Calculations on Bi3SbS3Te3 (Pm) with r2SCAN+D3(BJ)-ATM yield a volume of 30.3 Å³/atom. With vdW-DF-cx, we obtain for Sr₂AlTaO₆ (strontium aluminum tantalate) (#87) a computed band gap of 3.63 eV. Calculations on Sn₂O₃ (tin sesquioxide) (#14) (biaxial ε_∥ = -1.5%, (001) plane) with r2SCAN+D3(BJ) yield a volume of 13.6 Å³/atom. Calculations on Na₂Pb₂S₃ (#12) with LC-ωPBE yield a computed smallest direct gap of 6.242 eV.